Mg5Mn2O8(110) [Immm] by r²SCAN+U -> specific surface energy 1.0 J m⁻²
W2C (tungsten semicarbide) [P4/nmm] by vdW-DF-cx -> ΔEf 0.0 eV atom⁻¹ [measured: W2C (hexagonal): formation enthalpy -26.4 kJ/mol (298 K)]
RhPdAuIn2(511) [Cmmm] by RPBE -> RPBE adsorption energy of H -0.18 eV
Cs6Ag3Ta2AsTe4S8 [Fddd] by r²SCAN+rVV10 -> net spin moment 0.0 μB per atom
NbRh4Zn5 [Cmmm] by r2SCAN -> theoretical Eg 0.0 eV
Bi4O7(1-10) [P-1] by r2SCAN -> specific surface energy 0.6 J m⁻²
BaLa2O4 [R3m] by r2SCAN -> self-trapping energy of the hole polaron 0.75 eV, hole polaron level above the VBM 1.64 eV
Pd4Au3In [P4/mmm] by r2SCAN -> incompressibility 161 GPa
Sc3Zr6Ga2Ge6Te [Pmmn] by r²SCAN+rVV10 -> density 6.56 g cm⁻³, formation energy ΔEcp relative to the most competing phases 29 meV per atom, E_coh 5.46 eV atom⁻¹, N(EF) 0.39 per eV per atom
VRhIr2Pt2 [C2/m], (001) surface by r2SCAN -> r2SCAN molecular adsorption energy of H2O -0.32 eV
Co2AlC(001) [P4/mmm], slab: large by learned potential, on a structure that it relaxed and DFT didn't -> COOH adsorption energy from a machine learning potential (structure relaxed with that potential, not DFT) -0.53 eV, HCOO adsorption energy from a machine learning potential (structure relaxed with that potential, not DFT) 0.07 eV, MLIP adsorption energy difference (COOH minus HCOO) on an MLIP-relaxed structure without DFT relaxation -0.60 eV
Ca14Ti13H2O39 [Pm], spin-restricted by r²SCAN+U -> cell volume per atom 12 Å^3/atom